Calculated properties

With HSE06 ΔSCF on HSE06+D3(BJ) geometries, we obtain for an O atom (bonded to 4 Sn at 2.19 to 2.25 Å; 2.9 Å into the SnO from the interface) in a stack of a-Al2O3-coated SnO(001) (remark: atoms' shifts narrowly missed their lab check; one small model of the interface) an O 1s CLS vs. mean BE inside SnO of -0.11 eV.

With r2SCAN-D4//ωB97X-D3(BJ), we obtain for the gas-phase ion-pair dissociation e⁻ + PtCl(CO) → Pt(CO)⁺ + Cl⁻ + e⁻ (remark: not checked against measurements) a minimum energy thermochemically required for the reaction at 0 K of 9.06 eV.

With rev-vdW-DF2, we obtain for the P adatom on the Al-terminated Al3Ta(110) surface (phosphorus coverage of 1.4 nm⁻², most stable position) a height of P relative to the top atomic plane of the clean surface of 1.37 angstrom, a closest phosphorus–aluminum contact distance of 2.29 angstrom, a closest phosphorus–tantalum contact distance of 2.75 angstrom and a QTAIM charge of P of -1.56 e.

Calculations on an O atom (bonded to 2 In and 1 Ga; 3.02 Å from the defect) at an O vacancy holding two H (charge +2; as one H on metal and a hydroxyl; the missing O was bonded to 2 In and 2 Zn; nearest metals Zn at 1.9 Å, Zn at 2.0 Å, In at 2.3 Å, In at 2.7 Å and Ga at 3.5 Å) in underdense amorphous InGaZnO4 of density 5.24 g/cm³ with DFT (r2SCAN) (remark: not checked against measurements; a learned potential made the glass; without the cell's charged background, about 0.2 eV higher per unit of positive charge; with the core hole its sign may differ) yield an initial-state ΔBE(O 1s) vs. the O mean in the defect-free film of 0.44 eV and an initial-state contribution to the O 1s binding energy shift, referenced to the same atom with no defect present of 0.17 eV.

Calculations on outward O diffusion at Ir(111) (initial state: most stable subsurface site down to 2.15 Å, final state: most stable surface site, 1.7 O atoms nm⁻²) with r2SCAN+rVV10 on rescaled rev-vdW-DF2 geometries yield an overall classical barrier height (ZPE excluded) of 0.10 eV.

With rev-vdW-DF2//r2SCAN+rVV10, we obtain for the reaction Hf(NEtMe)4 → C12H31HfN4* + H* (by C-H scission; Hf(NEtMe)4 = tetrakis(ethylmethylamido)hafnium) at a full inhibitor layer of trimethoxy(propyl)silane (bound by Si(nPr)(OMe)3 → SiC5H13O2* + CH2O* + ½ H2; 2.0 per nm²) on bare W(110) (1.48 nm² cell) (remark: not checked against measurements; an unconfirmed saddle; the inhibitors move aside, over an unknown barrier) an ETS relative to the separated reactants of 0.77 eV, a reaction barrier from the adsorbed state of 1.63 eV and a TS energy on the inhibited surface relative to that on the uninhibited surface, each at its best site of 3.59 eV.

Calculations on Al(CH3)2* on Al-terminated θ-CuAl2(001) with rev-vdW-DF2 (remark: this method missed its lab check) yield a formation energy E_f with respect to solid aluminum and gaseous CH4 and H2 of 0.77 eV.

Calculations on the reaction 2 N(surface) + 3 H2O(g) → 3 O(surface) + 2 NH3(g) on Si3N4(10-10) (β phase, clean starting surface, 1.5 replacements nm⁻², each 2 N by 3 O) (in-plane supercell area: 1.32 nm2) with RPBE//r2SCAN+rVV10 (remark: not checked against measurements; a rebuilt layer, which a real surface needn't reach) yield a ΔEr averaged over coverage from 0 to this value of -6.72 eV and a mean reaction energy between 0.8 nm⁻² and this coverage of -6.92 eV.

Calculations on a complex of added fluorine and a trivalent silicon center (back-bonded to three C) near the interface in Al2O3-covered 4H-SiC(0001) (0.9 Å inside 4H-SiC from interface 1, Al2O3/4H-SiC on the (0001) Si face) with DFT (r2SCAN) (remark: one site in one model; the site was built around H, so may be tight; a lower structure may be missing; not checked against measurements) yield a binding energy (positive if bound) relative to interstitial F 4.8 Å into the 4H-SiC (Fermi level at the VBM of 4H-SiC) of 5.47 eV.

Calculations on the reaction HfCl4 → HfCl3* + Cl* (dissociative adsorption) on adsorbate-free Mo(110) (1.12 nm² simulation cell) with r2SCAN+rVV10 yield a ΔZPE‡ (transition state minus adsorbed state) of 0.00 eV, a ΔZPE of the transition state relative to the separated reactants of 0.01 eV, a ΔE_ZPE of adsorption, prior to reaction of 0.02 eV and a ΔZPE of reaction (separated reactants → product) of 0.01 eV.

Calculations on an O atom (bonded to 1 Ga and 2 Zn at 1.81 to 1.97 Å) in a-GaZnO (Ga:Zn = 1:2) (sample 1, generated by quenching, no defect introduced) with DFT (r2SCAN) (remark: such values missed their lab check; a learned potential made the glass; the sign means little, as η is near 1) yield a C_Q(¹⁷O) of 4.29 MHz and a η (EFG) of 0.99.

Calculations on gaseous GeMe2(tBu)⁻ (singlet, anion of: (tert-butyl)dimethylgermanium) with ωB97X-D3(BJ) yield a Hirshfeld charge on Ge of -0.10 e, a Hirshfeld partial charge on each Me ligand of -0.27 e and a sum of Hirshfeld atomic charges over the CMe₃ group of -0.36 e.